- sulfur(II) bromide (space group #144): r2SCAN+D4 magnetic moment per atom 0.00 Bohr magnetons per atom